Task: estimate the DFT (r2SCAN) result for Mn substituting for Rh at the Σ3 (112)[1-10] symmetric tilt grain boundary in CsCl-type RhAl (substituting for Rh 1.4 Å from the boundary plane, one solute atom per 0.87 nm²) (remark: not checked against measurements).
Answer: segregation energy from a substitutional site in bulk RhAl (negative if bound) -0.39 eV